DFT (r2SCAN) gives CsBrF₂ (P6₃/mmc) (remark: without LO-TO splitting) a highest Γ-point phonon frequency of 495 cm^-1.
r2SCAN+rVV10 gives CuPt₃Al₈ (Pm-3m) a V/N of 16.7 Å3/atom.
DFT (LDA) gives Ta₃Tl (P4/mmm) (P = 4.5 GPa) a V/N of 17.8 Å3/atom.
MGGAC predicts that Mg₂Zn₄Se₅Te (P3m1) has a CBM effective mass of 0.21 m_e.
hybrid DFT (HSE06) gives Rb₂CdF₂Cl₂ (I4/mmm) a ΔEf of -2.21 eV per atom.
DFT-PBEsol predicts that AgZrSe2 (P-3m1) (remark: without LO-TO splitting) has a highest Γ-point phonon frequency of 229 cm^-1.
M06-SX predicts that BSi₂P (I-42d) (P = 4 GPa) has a calculated lowest direct band-gap energy E_dir of 0.832 eV.
HISS predicts that TiNi2Si2 (I4/mmm) has a V/N of 12.5 Å3/atom.
r2SCAN+D3(BJ)-ATM predicts that HfZr₂SnO₈ (P-42m) (remark: doubtful: it includes the strain energy of another functional's geometry) has a ΔEf of -3.28 eV per atom.
DFT-PBEsol gives CsY₂TlSe₄ (P-6m2) (-0.5% uniaxial strain parallel to [0001]) a ΔE vs. the undeformed cell of 0.146 meV/atom and an axial stress under uniaxial loading (tensile positive) of -0.317 GPa.
r2SCAN+D3(BJ)-ATM gives SiS2 (P3221) (at 3 GPa) a static dielectric constant κ of 8.6.
DFT-PBEsol gives ordered Rb₀.₅Na₀.₅MgAs (P4mm) a CBM effective mass of 0.12 m_e.